InAlN2 [R3m, No. 160] | r2SCAN | electron band mass 0.16 m₀
Na5AgF6 [P2/m, No. 10], +2.4% uniaxial strain along [100] | PBE | electron band mass 0.69 m₀
SrMg2N2 [P4mm, No. 99], -1.5% uniaxial strain along [100] | WC | electron band mass 0.23 m₀
B6N5P [Cm, No. 8], +1.2% biaxial strain in the (001) plane | PBE | electron band mass 0.46 m₀
Ba3HfSn2O9 [Cmmm, No. 65] | PBEsol+U | electron band mass 0.28 m₀
alpha-Si3N4 [P31c, No. 159], -1.5% biaxial strain in the (11-20) plane | GFN1-xTB (tight binding) | electron band mass 0.84 m₀; vs measured: Si3N4 (amorphous): electron mass = 0.5 m_e (film, approximate value)
Ba2BiSbO6 [Fm-3m, No. 225], -2% uniaxial strain along [111] | PBE (remark: doubtful) | electron band mass 0.31 m₀
CdZnTe2 [P-4m2, No. 115], +2.4% biaxial strain in the (110) plane, other dimensions held | PBE+D3(BJ) | electron band mass 0.06 m₀
cubic CaTiO3 [Pm-3m] | WC | electron band mass 0.53 m₀
WMoSe2Te2 [P-6m2, No. 187], +1% biaxial strain in the (0001) plane | rev-vdW-DF2 | electron band mass 0.46 m₀
Na3AlCSe [Ima2, No. 46], +1% biaxial strain in the (001) plane | PBEsol | electron band mass 0.17 m₀
Sr2BiTaO6 [Pmm2] | r²SCAN+rVV10 | electron band mass 2.61 m₀